Simulation summary

compound, symmetry, system, theory, remark, result
RbNdMo2O8, Pbcn, "Nb on Mo's site, in the growth that favours it most", r2SCAN with HSE06 band edges, -, E_form (EF at midgap) 1.28 eV
Ag1 Au1 Zr1, Imm2, -, r2SCAN, -, main component Vzz of the EFG tensor at Au 4.76 ×10²¹ V/m²; EFG asymmetry parameter η at the Au site 0.80; magnitude of e²qQ/h at the Au site 62.9 MHz; highest Au NQR frequency 34.6 MHz
anhydrite (CaSO4), Cmcm, "point defect Gd(Ca), at the defect's most favorable μ limit", r2SCAN with HSE06 band edges, -, E_form (EF at midgap) 0.72 eV
Ba3Sn2, P43212, -, HSE06+SOC, -, "thermopower S (undoped, a direction, 300 K) -458 μV K⁻¹; intrinsic Scc(300 K) -284 μV K⁻¹; intrinsic Scc(600 K) -231 μV K⁻¹; intrinsic Scc(900 K) -171 μV K⁻¹"
Al1 O4 V1, I-4, "vanadium on the Al site, at the defect's most favorable μ limit", r2SCAN with HSE06 band edges, further charges may be stable, E_form (EF at midgap) 0.51 eV
Ir1 Mg6 Rh1, Pmm2, -, r2SCAN, -, EFG asymmetry parameter η at the Rh site 0.49; main component Vzz of the EFG tensor at Ir -3.59 ×10²¹ V/m²; EFG asymmetry parameter η at the Ir site 0.59; magnitude of e²qQ/h at the Ir site 70.9 MHz; highest Ir NQR frequency 37.4 MHz
Ba2NH, R-3m, interstitial Ba, r2SCAN with HSE06 band edges, -, "ZPL (h⁺ capture at q = +1) 1.45 eV; Franck–Condon shift for hole capture at charge +1 0.38 eV; avg. phonon energy (h⁺ capture at q = +1) 55 meV; Eem (radiative h⁺ capture, initial charge +1) 1.08 eV; full width at half maximum of the emission band at 300 K for hole capture at charge +1 0.38 eV"
As1 Mn1 Pd1, P-62m, -, r2SCAN+SOC, -, magnetic anisotropy constant K -0.19 MJ/m³; E_MAE -0.057 meV per magnetic atom
Ir1 Mo1 Ni2, Pnma, -, r2SCAN, -, main component Vzz of the EFG tensor at Ir -5.41 ×10²¹ V/m²; EFG asymmetry parameter η at the Ir site 0.69
Ba2 La1 O6 Rh1, Fm-3m, -, r2SCAN, -, spin wave stiffness D 445 meV Å²; magnetic exchange stiffness (Aex) 2.3 pJ/m
ordered Ba0.5Sr0.5Pt2, F-43m, -, r2SCAN, -, main component Vzz of the EFG tensor at Pt -27.3 ×10²¹ V/m²; EFG asymmetry parameter η at the Pt site 0.00
Cs2HgCdCl6, Fm-3m, -, r2SCAN+rVV10, -, main component Vzz of the EFG tensor at Hg 0.00 ×10²¹ V/m²; main component Vzz of the EFG tensor at Cd 0.00 ×10²¹ V/m²